First-principles data

Q: What does r2SCAN with spin–orbit coupling give for kagome FeGe?
A: The orbital moment μ_L of Fe for spins parallel to the c axis is 0.048 Bohr magnetons and the Fe orbital magnetic moment (spin quantization axis along a) is 0.051 Bohr magnetons.

Task: estimate the r2SCAN+rVV10 result for Ir-193 Moessbauer spectrometry of IrSF in R3m, no. 160.
Answer: Ir quadrupole splitting -0.35 mm/s, EFG tensor eigenvalue V_zz for Ir -2.27 ×10²¹ V/m² and EFG asymmetry (Ir) 0.00

Task: estimate the r²SCAN result for the 197Au Mössbauer spectrum of Hf4AuC2Bi in P-6m2.
Answer: Au quadrupole splitting -4.89 mm/s, EFG tensor eigenvalue V_zz for Au -46.1 ×10²¹ V/m² and EFG asymmetry (Au) 0.00

Task: estimate the r²SCAN result for TlHgAs3S6 in P21/c.
Answer: EFG tensor eigenvalue V_zz for Hg -50.5 ×10²¹ V/m², EFG asymmetry (Hg) 0.37, Hg NQCC (absolute value) 473 MHz and highest pure quadrupole resonance frequency of mercury 242 MHz

Task: estimate the r²SCAN result for Ba2RhPt3In4 in P-4m2.
Answer: EFG asymmetry (Ba) 0.02 and EFG tensor eigenvalue V_zz for Rh 2.38 ×10²¹ V/m²

Task: estimate the r2SCAN with spin–orbit coupling result for K3Mo2Cl9 in P6_3/m, no. 176.
Answer: magneto-crystalline anisotropy energy density K_MCA -0.023 MJ/m³ and magnetocrystalline energy -0.026 meV per magnetic atom

Q: What does r²SCAN give for Cr5Al8 in R3m?
A: The Curie temperature is 804 K, the spin stiffness D is 2820 meV Å² and the exchange constant A is 11 pJ/m.

Task: estimate the r2SCAN+rVV10 result for Rb2PaSnSe4 in P2/m.
Answer: energy above the ground-state hull 16 meV atom⁻¹ and ΔH_f (incl. SOC) -1.333 eV/atom

Q: What does r2SCAN with HSE06 band edges give for Eu substituting for Sc in ScWN3 in R3c, no. 161 (in equilibrium with the phases into which the crystal would decompose)?
A: The midgap formation energy is 0.70 eV.

Task: estimate the HSE06 with spin–orbit coupling result for an InxAl1−xP (x = 0.4375)/AlxGa1−xAs (x = 0.6875) heterostructure on GaAs(001).
Answer: conduction band offset of Al0.6875Ga0.3125As with respect to In0.4375Al0.5625P 0.139 eV

Q: What does r2SCAN with spin–orbit coupling give for positive charge carriers (holes) in WTe2 in P-6m2, no. 187 (remark: The undoped crystal's own electrons and holes change the coefficient by 10 μV/K or more up to 10¹⁹ per cm³ at 900 K, and the second set's often at heavier doping and lower temperature too. Those values hang on the gap, and on giving electrons and holes the same relaxation time. r2SCAN usually makes a gap too narrow. HSE06 gives these bands a gap of 0.97 eV)?
A: The largest ratio of power factor to scattering time at 300 K is 6.0 ×10¹⁰ W/(m K² s), the largest ratio of power factor to scattering time at 600 K is 13 ×10¹⁰ W/(m K² s) and the largest ratio of power factor to scattering time at 900 K is 21 ×10¹⁰ W/(m K² s).

Task: estimate the r2SCAN with spin–orbit coupling result for TiVSe2I2 in Imm2, no. 44.
Answer: magneto-crystalline anisotropy energy density K_MCA 0.18 MJ/m³, magnetocrystalline energy 0.090 meV per magnetic atom, magnetocrystalline anisotropy field μ₀H_A 2.1 T, magnetic hardness parameter 2.17 and theoretical (BH)_max 10 kJ/m³